Computed values

YAuOS [P2221] by DFT (r2SCAN) → mean Bader charge on yttrium atoms 2.17 e, mean Bader charge on gold atoms 0.04 e, mean Bader charge on oxygen atoms -1.43 e, mean Bader charge on sulfur atoms -0.77 e
NbPt2Rh4 [P1] by DFT (r2SCAN) → bulk resistivity times mean free path along the axis where the product is largest 18.6 ×10⁻¹⁶ Ω m²
MoNi12Sn3 [P4/mmm] by DFT (r2SCAN) → ωp 2.26 eV, Fermi velocity vF (rms) 2.09 ×10⁵ m/s, electrical resistivity times electron MFP 22.4 ×10⁻¹⁶ Ω m², ħω_p,min 1.61 eV, Drude plasma energy (maximum over directions) 2.52 eV, best-axis ρλ 17.9 ×10⁻¹⁶ Ω m²
PtSeY2 [R-3m] by DFT (r2SCAN) → volume-normalised absorption cross-section of a small spherical particle in water over 400–700 nm 18 μm²/μm³, volume-normalised absorption cross-section of a small spherical particle in water over 700–1350 nm 12 μm²/μm³